cobalt substituted for nickel at the (111) twin boundary in MnP-structured NiSi (areal solute density 0.88 atoms/nm²) was studied in r2SCAN (remark: the solute's site lies off the boundary plane), where its shortest Co-Si distance equals 2.24 Å, its shortest Co-Ni distance equals 2.60 Å and its expansion normal to the boundary, relative to the clean one equals -0.01 Å.